| crystal | system | method | remark | result |
|---|---|---|---|---|
| β-Si3N4(0001) with 6.0 NH2 and 6.0 NH per nm² | band of the less bonded N-H stretch of hydrogen-bonded NH2 bonded to Hf and Si (one mode per cell) at the reacting site before the step N-HfCl3* + N2H4 → N-HfCl2(NHNH2)* + HCl (earlier: HfCl4 binds at N-H and loses Cl as HCl), 1.5 nm² cell | rev-vdW-DF2 | - | mean bond distance of the stretching bonds 1.027 Å |
| bare MgO(100) | band of the symmetric N-C stretch of CH3 bonded to N (one mode per cell) at the reacting site after the step SiMe3(NMe2) → SiMe3* + NMe2*, lateral cell size 1.4 nm² | r²SCAN+rVV10 | the product may have lower forms | mean bond distance of the stretching bonds 1.437 Å; Cartesian interatomic force constant along the bond 19.8 eV/Å² |
| hydroxylated (101) face of α-cristobalite SiO₂ with 4.9 OH nm⁻² present as single silanols | band of the O-H stretch of weakly hydrogen-bonded OH bonded to Si (the lower in wavenumber of 2 such; 2 modes per cell) at the reacting site after the step O-SiMe3* + AlCl3 → O-AlCl2* + SiMe3Cl (earlier: SiMe3(NMe2) binds at O-H and loses NMe2 as HNMe2), lateral cell size 1.6 nm² | r²SCAN+rVV10 | the product may have lower forms | mean bond distance of the stretching bonds 0.969 Å; Cartesian interatomic force constant along the bond 46.6 eV/Å²; d(H···Cl/O) 2.37 Å |
| bare Ir(111) | band of the antisymmetric N-C stretch of CH3 bonded to N (mixed with the rock of CH3 bonded to N; the lower in wavenumber of 2 such; one mode per cell) at the reacting site after the step SiMe3* → SiMe2* + Me* (earlier: SiMe3(NMe2) dissociates at its bond to NMe2), 1.0 nm² cell | rev-vdW-DF2 | the product may have lower forms | mean bond distance of the stretching bonds 1.474 Å |
| bare Ru(0001) | band of the Si-C stretch of CH3 bonded to Si (one mode per cell) at the reacting site before the step Cl* + SiMe3* → SiMe3Cl (earlier: SiMe3Cl dissociates at its bond to Cl), 1.0 nm² cell | DFT-PBEsol | - | mean bond distance of the stretching bonds 1.892 Å |
| hydroxylated α-Al2O3(0001), with 15.3 bridging OH per nm² | band of the O-H stretch of weakly hydrogen-bonded OH bonded to two Al (the lower in wavenumber of 2 such; one mode per cell) at the reacting site after the step O-SiMe3* + Al2Me6 → O-Al2Me5* + SiMe4 (earlier: SiMe3(NMe2) binds at O-H and loses NMe2 as HNMe2), 1.4 nm² cell | rev-vdW-DF2 | the product may have lower forms | mean bond distance of the stretching bonds 0.971 Å |
| Si(100)-(2×1), with one NH2 and one H on each dimer, and every NH2 on the same side of the row | band of the Si-N stretch of NH bonded to Mo and Si (mixed with the Mo-N stretch of NH bonded to Mo and Si; the higher in wavenumber of 2 such; one mode per cell) at the reacting site after the step N-H* + MoO2Cl2 → N-MoO2Cl* + HCl, 1.2 nm² cell | DFT-PBEsol | the product may have lower forms | mean bond distance of the stretching bonds 1.779 Å |
| W(110) (clean) | band of the C-C stretch of C bonded to three C and Ru (mixed with the antisymmetric deformation of CH3 bonded to C; one mode per cell) at the reacting site after the step Ru(dmbd)(CO)3 → Ru(dmbd)(CO)2* + CO* (dmbd = 2,3-dimethylbutadiene), lateral cell size 1.1 nm² | rev-vdW-DF2 | the product may have lower forms | mean bond distance of the stretching bonds 1.440 Å |
| Al(111) (clean) | band of the antisymmetric N-C stretch of CH3 bonded to N (mixed with the rock of CH3 bonded to N; the lower in wavenumber of 2 such; one mode per cell) at the reacting site before the step SiMe3* → SiMe2* + Me* (earlier: SiMe3(NMe2) dissociates at its bond to NMe2), lateral cell size 1.1 nm² | r²SCAN+rVV10 | - | mean bond distance of the stretching bonds 1.474 Å; Cartesian interatomic force constant along the bond 17.3 eV/Å²; relative weight of the specified vibration in the band 50 % |
| amorphous InGaZnO₄ surface model (OH coverage = 6.9 nm⁻²) | band of the O-H stretch of weakly hydrogen-bonded OH bonded to Ga (one mode per cell) at the reacting site before the step O-H* + Si(OEt)4 → O-Si(OEt)3* + EtOH, lateral cell size 1.2 nm² | DFT-PBEsol | one small patch, and a learned potential made the glass | mean bond distance of the stretching bonds 0.985 Å |
| hydroxylated monoclinic HfO₂(1̄11) with terminal and bridging OH densities of 2.3 and 2.3 nm⁻² respectively | band of the W-O stretch of O bonded to three Hf and W (mixed with the symmetric Hf-O stretch of O bonded to three Hf and W; one mode per cell) at the reacting site after the step O-H* + WF6 → O-WF5* + HF, lateral cell size 1.3 nm² | rev-vdW-DF2 | other bonds also changed, which the equation doesn't show; the product may have lower forms | mean bond distance of the stretching bonds 2.007 Å |
| Mo(110) (clean) | band of the antisymmetric Ru-C stretch of CH2 bonded to C and Ru (2 modes per cell) at the reacting site after the step Ru(dmbd)(CO)3 → Ru(dmbd)(CO)2* + CO* (dmbd = 2,3-dimethylbutadiene), lateral cell size 1.1 nm² | DFT-PBEsol | the product may have lower forms | mean bond distance of the stretching bonds 2.202 Å |